formula, system, functional, remark, "ΔE_ads, reactive, from the gas phase (exothermic < 0) [eV]"
SiH4 adsorbed on bare β-Mo2N(001), "coverage 0.69 per nm², reacted: split into SiH (on Mo) and 3 × H (on Mo), 3 Si-H bonds opened", vdW-DF2, "the same calculation in r2SCAN+rVV10 missed its lab check; the surface is metastable, as it has a lower form; other products may be lower", -1.60
"SiH3 adsorbed on Ir(111), with a quarter layer of O in fcc hollows (2×2)", "coverage 0.98 per nm², reacted: split into Si (on Ir and O), OH (with O from the surface, unbound) and 2 × H (on Ir), 3 Si-H bonds opened", r2SCAN+rVV10, not checked against measurements; other products may be lower, -6.19
"HCOOH adsorption on OH- and H-covered Si(100)-2×1, one OH and one H per dimer, all OH on the same side of the row", "coverage 0.85 per nm², reacted: 1 of its O on 1 Si, its C on 1 Si, inserted into a surface bond, and in the surface 1 Si-Si bond opened", rev-vdW-DF2//r2SCAN+rVV10, not checked against measurements; other products may be lower, -0.86
"SiH₃(NiPr₂) on unpassivated CoSi₂(111), Si-Co-Si trilayer-terminated", "coverage 0.91 per nm², reacted: split into SiC6H16N (on Co and Si) and H (on Co and Si), 1 Si-H bond opened", vdW-DF2, not checked against measurements; other products may be lower, -0.61
"ClF3 adsorbed on chlorinated rutile TiO2(110), with 2.6 terminal Cl and 2.6 bridging Cl per nm²", "coverage 0.87 per nm², reacted: split into F2Cl (on Cl) and F (on Ti), 1 Cl-F bond opened", RPBE-D3//r2SCAN+rVV10, not checked against measurements; depends on the slab's thickness; other products may be lower, -1.15
SiH3(NEt2) adsorbed on bare Ru(0001), "coverage 0.99 per nm², reacted: split into SiC4H10N (on Ru) and 3 × H (on Ru), 2 Si-H and 1 C-H bonds opened", rev-vdW-DF2, the same calculation in r2SCAN+rVV10 missed its lab check, -3.99
"CF₂ on hydroxylated wz-ZnO(101̄0) (3.0 terminal OH, 3.0 bridging OH, 3.0 H₂O per nm²)", "coverage 0.75 per nm², reacted: CHF2 (with H from the surface, on O)", rev-vdW-DF2//r2SCAN+rVV10, not checked against measurements; other products may be lower, -2.93
"AlMe2Cl adsorbed on Ge(100)-(2×1), with one Cl on each dimer atom", "coverage 0.78 per nm², reacted: split into AlCH3Cl2 (with Cl from the surface, on Cl) and CH3 (on Ge), 1 Al-C bond opened", ωB97M-V//r2SCAN+rVV10, "not checked against measurements; counts from the monomer, though the vapour can be largely dimers; other products may be lower", -1.88
"SiH₂ on bare NiSi(010), Miller indices referred to the Pnma cell with b as the short axis", "coverage 0.89 per nm², reacted: split into SiH (on Ni and Si) and H (on Ni), 1 Si-H bond opened", vdW-DF2, "not checked against measurements; the thin slab distorts; the surface is metastable, as it has a lower form; other products may be lower", -2.46
HCl on a distorted clean cubic TaN(100) surface, "coverage 0.65 per nm², reacted: split into Cl (on Ta) and H (on Ta), 1 Cl-H bond opened", vdW-DF2, "the same calculation in r2SCAN+rVV10 missed its lab check; the clean slab has a lower form in this method; the thin slab distorts; the surface is metastable, as it has a lower form", -2.65
NF₂ on hydroxylated α-cristobalite SiO₂(101) with 4.9 Q3 silanols per nm², "coverage 0.61 per nm², reacted: split into NOHF (with OH from the surface, unbound) and F (on Si), 1 F-N bond opened", ωB97M-V//r2SCAN+rVV10, the same calculation in r2SCAN+rVV10 missed its lab check; other products may be lower, -1.36
Ta(NMe2)5 adsorbed on bare amorphous InGaZnO4, "coverage 0.86 per nm², reacted: split into TaC8H24N4 (on Ga and O) and C2H6N (on Ga), 1 Ta-N bond opened", r2SCAN+rVV10, "not checked against measurements; one small patch, and a learned potential made the glass; other products may be lower", -3.74